Calculated properties

clean InP(110), surface In atom (bonded to 3 P, and to O of the adsorbate; 0.2 Å below the adsorbate-free surface's top heavy atom) beside the adsorbed product of the step H2O → OH* + H* (H2O dissociates at a bond to H), at a coverage of 0.68/nm² by HSE06 ΔSCF on r2SCAN+rVV10 geometries (remark: its lab check passed, but had no case like this; the product may have lower forms) -> ΔBE(In 3d5/2) vs. the substrate peak -0.33 eV